AuAsAt (P-1) was studied in r²SCAN+rVV10, where its volume equals 31 Å³ per atom. Zr5Bi (P-62m) was studied in r2SCAN, where its volume equals 23 Å³ per atom. LiTl2PS4 (Fddd) was studied in r²SCAN+rVV10, where its volume equals 25 Å³ per atom. Na3Sc2PaS6 (C2/m) was studied in r2SCAN, where its volume equals 21 Å³ per atom. Y6AlSe3 (P21/m) was studied in r²SCAN+rVV10, where its volume equals 26 Å³ per atom. C24H21F2NO3 (P1) was studied in r²SCAN+rVV10, where its volume equals 9 Å³ per atom. Within r2SCAN, Ta2NbW3 (Cmmm) is found to have a volume of 17 Å³ per atom. CoZn2Ga (Pmmn) was studied in r2SCAN, where its volume equals 13 Å³ per atom. Within r2SCAN, Na2LiNpO4 (P2/m) is found to have a volume of 12 Å³ per atom. Ca2GaAl (Cmcm) was studied in r2SCAN, where its volume equals 25 Å³ per atom. Ba2Ca2Bi2S (I4/mmm) was studied in r²SCAN+rVV10, where its volume equals 36 Å³ per atom. Within r2SCAN, ScAuZn2 (F-43m) is found to have a volume of 17 Å³ per atom.